Task: estimate the DFT-r2SCAN result for Al₅Fe₂Ga₃ (Cmcm, #63).
Answer: E_f -0.1 eV atom⁻¹

Task: estimate the r2SCAN+U result for F₃LiV (R3c, #161).
Answer: D_calc 3.51 g/cc and energy above the lowest-energy combination of other phases 23 meV per atom

Q: What does DFT-r2SCAN give for B₆Co₆CrMn₄V (Pm, #6)?
A: The incompressibility is 240 GPa.

Q: What does r2SCAN+U give for MnO₄Sb (I4₁md, #109) (remark: the magnetic order is undecided)?
A: The maximum on-site magnetic moment is 3.40 Bohr magnetons, the magnetic polarization J is 0.71 T, the absolute spin polarisation at the Fermi level is 100 % and the lowest energy among non-FM spin configurations, referenced to FM is 1.9 meV per magnetic atom.

Task: estimate the DFT-r2SCAN result for Ga₅Mn₂Nb (P4/mmm, #123).
Answer: E_f -0.2 eV atom⁻¹

Q: What does r2SCAN+rVV10 give for Al₂Te₅Ti (P2₁/m, #11)?
A: The E_f is -0.6 eV atom⁻¹.

Task: estimate the r2SCAN+U result for a CaFeO₁₂P₃Sn(112̄6) slab (R3c, #161) (remark: perhaps lowered by a distortion).
Answer: γ_surf 0.9 J/m²

Task: estimate the r2SCAN+rVV10 result for MoNSeO7 (P21/c).
Answer: atomic volume 14 Å^3/atom